We ran SevenNet-l3i5 (machine-learned potential) on ordered In₀.₅Ga₀.₅Se (Cc) and found that its elastic Debye temperature is 152.4 K.
When YAu4CuGa2 (P4/mmm) is calculated with DFT (PBEsol) (remark: without LO-TO splitting), the highest zone-center phonon is 177 cm⁻¹.